[HSE06] alpha-Al2O3 [R-3c, rhombohedral], complex formed by interstitial H and Al-site Zr, charge -2, spin 1, about C3 symmetry, nucleus: O with 3 Al at 1.79 to 1.88 Å and 1 Zr at 2.15 Å, 2.15 Å from the atom with the most spin, mean of 3 alike: isotropic ¹⁷O hyperfine constant A_iso = 1.46 MHz, anisotropic ¹⁷O hyperfine coupling constant b (A∥ = a + 2b) = 2.42 MHz, ¹⁷O NQCC = 2.62 MHz, quadrupolar asymmetry parameter ηQ = 0.73, spin density integrated over the atom's Voronoi cell = 0.095 electrons, p-orbital spin population in the atom's PAW sphere = 0.022 electrons
[PBEsol on HSE06 geometries] zircon-type HfSiO4, Hf-site Ni, charge -2, spin 1, about C2v symmetry, nucleus: O with 1 Si at 1.61 Å, 1 Hf at 2.16 Å and 1 Ni at 2.20 Å, 2.2 Å from the atom with the most spin, mean of 2 alike: isotropic ¹⁷O hyperfine constant A_iso = -17.9 MHz, anisotropic ¹⁷O hyperfine coupling constant b (A∥ = a + 2b) = -3.02 MHz, spin density integrated over the atom's Voronoi cell = 0.031 electrons
[DD-PBE0 on HSE06 geometries] m-HfO2, complex formed by Hf-site Si and Hf-site La, charge 0, spin 1/2, about C1 symmetry, nucleus: O with 1 Si at 1.74 Å, 1 Hf at 2.26 Å and 1 La at 2.60 Å, 2.1 Å from the atom with the most spin (remark: a lower, rearranged state exists): isotropic ¹⁷O hyperfine constant A_iso = -74.7 MHz, anisotropic ¹⁷O hyperfine coupling constant b (A∥ = a + 2b) = -68.7 MHz, ¹⁷O NQCC = 7.21 MHz, spin density integrated over the atom's Voronoi cell = 0.415 electrons
[HSE06] HfZrO4 [Pc, monoclinic], complex formed by interstitial H and Hf-site W, polar orthorhombic phase, Hf and Zr in alternate (001) planes, charge -2, spin 1/2, about C1 symmetry, nucleus: O with 2 Zr at 2.11 to 2.26 Å, 1 Hf at 2.27 Å and 1 W at 2.29 Å, 2.29 Å from the atom with the most spin: isotropic ¹⁷O hyperfine constant A_iso = -7.97 MHz, anisotropic ¹⁷O hyperfine coupling constant b (A∥ = a + 2b) = -2.52 MHz, ¹⁷O NQCC = -1.63 MHz, quadrupolar asymmetry parameter ηQ = 0.67, spin density integrated over the atom's Voronoi cell = 0.023 electrons, local s-channel spin population (PAW-sphere projection) = 0.001 electrons